First-principles data

With DFT-HSE06, we obtain for the (10-10) rhombohedral sodium azide surface (film 10.5 angstroms in thickness) a calculated smallest direct gap of 2.664 eV. Calculations on the (100) Ag₂SnS₂Se surface in Cmc2₁, #36 (film 12.2 angstroms in thickness) with DFT (LDA) yield a calculated smallest direct gap of 0.805 eV. With HSE12s, we obtain for the (001) gallium monophosphide surface in P4₂/mnm, #136 (film 7.7 angstroms in thickness) a calculated smallest direct gap of 2.359 eV. When bulk GaP (zincblende, F-43m) is measured, the smallest direct gap is 2.78 eV (300 K, at zone centre). Calculations on the potassium chloride KCl₂ in C2/m, #12 with DFT-HSE06 yield a calculated smallest direct gap of 4.368 eV.